DFT results

| compound | space group | system | theory | result |
|---|---|---|---|---|
| W2Ru5Ir | I4/mmm | neutral Ru-on-W antisite, 32-atom cell, from the pure elements | PBEsol | E_f 1.11 eV |
| B₂PAs (110) | I4̄2d | 11.5 Å thick film | PBEsol | EA 5.24 eV |